Simulation summary

We ran PBEsol on Co [P6₃/mmc, hexagonal] (uniaxial strain ⊥ (0001), zero transverse strain) (remark: past the first instability in PBEsol) and found that its volume change (at 30% tensile strain) is 30.0 %. We ran r²SCAN on TiAl [P4/mmm, tetragonal] (L1₀, uniaxial strain perpendicular to (100), in-plane lattice clamped) (remark: run without spin, though a magnetic state lies lower at the highest stress) and found that its volume change (at 1.2% tensile strain) is 1.2 %, its volume change (at 3% tensile strain) is 3.0 %, its volume change (at 6% tensile strain) is 6.0 %, its volume change (at 9% tensile strain) is 9.0 %, its volume change (at 12% tensile strain) is 12.0 % and its volume change (at 15% tensile strain) is 15.0 %.